Calculated properties

At the r2SCAN+rVV10 level, Cr_Ti (site 2 of 2) in MoWTi₂C₃ (space group P1) (1 out of 8) shows a density of electronic states g(E) within roughly 0.4 eV on either side of the Fermi level of 0.366 states/eV per atom.
According to HSE06, Pd substituting for Rh in IrRhNi2 (space group I-4m2) (1 in 9) has a density of electronic states g(E) within roughly 0.4 eV on either side of the Fermi level of 0.792 states/eV per atom.
At the HSE12 level, Sn_In in InCu₄Pd (space group F4̄3m) (1 out of 4) shows a density of electronic states g(E) within roughly 0.4 eV on either side of the Fermi level of 0.245 states/eV per atom.
According to r2SCAN, Ga_Si (next to 3 Si and 6 Y) in Y₃Si₄ (space group Cmcm) (x_Ga = 12.5%) has a density of electronic states g(E) within roughly 0.4 eV on either side of the Fermi level of 0.418 states/eV per atom.
According to LDA, ReMo₂TaSe₈ (space group Pmm2) has a density of electronic states g(E) within roughly 0.4 eV on either side of the Fermi level of 0.439 states/eV per atom and a max. atomic spin moment m_s of 0.000 μ_B.
According to HSEsol, Nb2VCr21 (space group C2/m) has a density of electronic states g(E) within roughly 0.4 eV on either side of the Fermi level of 0.418 states/eV per atom.
At the N12 level, Ti substituting for Sn in Pd6SnTe2 (space group Cm) (1 in 4) shows a density of electronic states g(E) within roughly 0.4 eV on either side of the Fermi level of 0.475 states/eV per atom.
According to HSEsol, Mg substituting for Al in MoSi2-type Au2Al (space group I4/mmm) (1 in 9) has a density of electronic states g(E) within roughly 0.4 eV on either side of the Fermi level of 0.206 states/eV per atom.